Simulation summary

HISS+SOC gives InGaAlTe₄ (space group I4̄) (remark: doubtful: it includes the strain energy of another functional's geometry) an enthalpy of mixing ΔH_mix from the I4̄2m end members In₂AlTe₄ and Ga₂AlTe₄ of -9.287 meV/atom.